DFT results

1. Hf$_3$Rh$_3$Si$_2$Ge (P$\bar{6}$): r²SCAN density of states within about 0.4 eV of the Fermi energy 0.521 states/eV per atom
2. GaAl$_3$As$_3$Sb (Cm): PBE+D3(BJ) orientationally averaged effective hole mass (harmonic average) 0.190 m0
3. Sc$_2$Ge$_2$Te$_5$ (P$\bar{3}$m1), neutral vacancy on the scandium sublattice, pure-element reservoirs, 36-atom supercell: SevenNet-l3i5 (machine-learned potential) (remark: doubtful: it includes the strain energy of another functional's geometry) E$_{form}$ 3.84 eV
4. Sr$_2$ZrTiO$_6$ (I4/m), (100) slab, 11.4 Å thick film: rigid-ion Morse (force field) γ$_{surf}$ 1.73 J m-2
5. Ga$_2$CS (Cm), neutral interstitial gallium, +3.6% biaxial epitaxial strain on (10$\bar{1}$0) (ordered-phase indexing), 32-atom simulation cell: GGA-PBEsol displacement d$_{max}$ of the most displaced host atom 0.209 angstrom
6. TiTa$_2$Si$_6$ (C222), (001) slab, 19.8 Å thick film: GGA-PBE workfunction 4.13 eV
7. Si$_3$H, isolated sheet, F-terminated in place of the outermost H: GGA-PBEsol E$_{vac}$ − E$_{VBM}$ 6.29 eV
8. Hf2S (P63/mmc), (10-10) surface, 11.6 Å film: LDA (remark: doubtful: it includes the strain energy of another functional's geometry) γ$_{surf}$ 2.34 J m-2
9. SnGe$_4$C (P3m1), neutral vacancy on the carbon sublattice, periodic cell with 24 atoms: GGA-PBE density of states within about 0.4 eV of the Fermi energy 0.312 states/eV per atom
10. NbC (P6$_3$/mmc), (0001) slab, 8.9 Å thick film: GGA-PBE workfunction 3.55 eV [measured: NbC (Fm-3m): work function = 4.02 eV (298 K)]
11. TiVRuC (P$\bar{3}$m1), chlorine incorporated on the carbon sublattice (next to 6 Ti), site fraction 1/8: GGA-PBEsol cell parameter a 2.913 angstrom, cell parameter along the c axis 13.01 angstrom, mean dopant–neighbour distance over the 6 closest atoms 2.238 angstrom, ΔV/V (per-atom volumes) 2.323 %
12. ordered AlP$_{0.6}$Sb$_{0.4}$ (I$\bar{4}$m2): GGA-PBEsol elastic modulus C$_{13}$ 53.79 GPa, elastic modulus C$_{33}$ 102.0 GPa, elastic modulus C$_{44}$ 46.28 GPa, Hill-averaged Poisson ratio 0.278, Vickers hardness H$_V$ from an empirical formula 5.578 GPa, polycrystalline longitudinal sound velocity 6.030 km s⁻¹
13. O3-NaTiO$_2$ (R$\bar{3}$m), neutral vacancy on the titanium sublattice, periodic cell with 28 atoms: r²SCAN (remark: doubtful) net spin magnetisation per cell 3.001 μB
14. Cs2Ag4Cl4IBr (Pm): GGA-PBE m$_e$* 0.46 m0
15. YBi$_3$Cl$_{12}$ (Im$\bar{3}$m): LDA (remark: doubtful: the cell and its end members may not have kept one structure) BiCl$_3$–YCl$_3$ mixing energy (Pm$\bar{3}$m endmembers as reference) 13.38 meV per atom
16. AlInSbBi (Pmm2): LDA (remark: doubtful: it includes the strain energy of another functional's geometry) In$_2$SbBi–Al$_2$SbBi mixing energy (P4mm endmembers as reference) 37.83 meV per atom
17. Na2ZnGeO4 (C2221), (010) surface, 7.7 Å film: PBEsol+D3 E$_{vac}$ − E$_{CBM}$ 2.51 eV
18. InSn (C2/m), (010) surface, 8.5 Å film: GGA-PBE γ$_{surf}$ 0.33 J m-2
19. zircon-type HfSiO$_4$, (110) slab, 9.3 Å thick film: r²SCAN+D3(BJ)-ATM E$_{vac}$ − E$_{VBM}$ 8.22 eV
20. Au$_5$Ag (C2/m): GGA-PBEsol density of states within about 0.2 eV of the Fermi energy 0.274 states/eV per atom
21. Sb3GaSeS3Te2, sheet: BLYP (remark: doubtful) E$_{vac}$ − E$_{CBM}$ 4.22 eV
22. Bi$_2$Te$_3$ (R$\bar{3}$m): PBE+D3 (remark: doubtful: it includes the strain energy of another functional's geometry) E$_f$ -0.24 eV per atom [measured: formation enthalpy = -77.4 kJ/mol (298 K)]
23. Cr$_2$MnO$_4$ (I4$_1$/amd), aluminum incorporated on the manganese sublattice, site fraction 1/4: GGA-PBEsol (remark: doubtful: the moment doesn't fit the electron count, so bands are partly filled on this k-mesh) net spin magnetisation per cell 8.555 μB, largest on-site spin moment 4.178 μB
24. Hf2TiS6 (C2/m), sheet, 1 layer: rev-vdW-DF2 E$_{vac}$ − E$_{CBM}$ 5.75 eV